cubic NaK$_{2}$As in F$\bar{4}$3m, no. 216 | DFT-r2SCAN | electron band mass: 0.15 m_e
IrRuGe4 in P4/mmm | MS0 | formation energy per atom: -0.2 eV atom⁻¹